Calculated properties

r2SCAN meta-GGA predicts that HfTaPt4 (Amm2) has an enthalpy of formation of -0.98 eV atom⁻¹. r²SCAN+rVV10 gives a (1 1 1̄)-oriented surface of barium zinc gallium nitride (Ba₄ZnGaN₄) (No. 12) a surface energy γ of 0.66 J/m². a fit to the RPA's screening (on r²SCAN's bands) predicts that wurtzite AlN (P63mc) has an inverse screening length of 1.38 Å⁻¹. rev-vdW-DF2 predicts that Mg₂Sb₂Te₅ (No. 164) has a ρ_calc of 5.70 g cm⁻³ and a ΔE vs. competing phases of 12 meV per atom. a learned potential, harmonic, on a structure that the potential relaxed and DFT didn't predicts that monoclinic V6C5 (C2/m) (element: V) has a MLIP-predicted lowest ω_opt(Γ) (< 0 if imaginary) of 236 cm^-1, a highest Γ-point phonon frequency without LO-TO splitting (machine-learning potential) of 797 cm^-1, a minimum phonon frequency over cell-doubling q-points with a machine-learned interatomic potential (negative values denote imaginary frequencies) of 162 cm^-1, a wavenumber of the largest imaginary mode from a machine-learned force field (written as negative, 0 if absent) of 0 cm^-1, an upper limit of the phonon spectrum predicted by an ML potential of 803 cm^-1 and an average phonon frequency from a machine-learning interatomic potential of 461 cm^-1. DFT (PBEsol) gives a (3 2 1)-oriented surface of ruthenium osmium silicide (Ru₃OsSi₄) (No. 229) a surface energy γ of 2.27 J/m². r²SCAN with the gap of HSE06, with independent particles gives Sn4O2IBrF2 (Pmna) (gap: HSE06, wavelength: 248, period: 100, width: 30, height: 150) a film refractive index at 248 nm of 2.93 and an extinction coefficient κ of the film at a wavelength of 248 nm of 1.63. HSE06 hybrid DFT predicts that Cd4SeS3 (Pm-3m) has a computed direct gap Eg^dir of 1.69 eV, a computed band gap including spin-orbit coupling of 0.71 eV, a ρ_calc of 6.19 g cm⁻³ and a ΔE vs. competing phases of 153 meV per atom.